Calculated properties

| crystal | system | theory | remark | Fermi level above the 4H-SiC VBM at which charge states 0 and -1 have equal formation energy [eV] |
|---|---|---|---|---|
| near-interface C interstitial in the nitrided SiO2/4H-SiC(11-20) stack | 0.9 Å deep into amorphous SiO2 (interface 2), Q = +2 bonded to 1 N, Q = -2 bonded to 1 H + 1 O + 2 Si | r²SCAN | one site in one model; the defect moves or rebonds away from this site; the same calculation in HSE06 missed its lab check | 2.27 |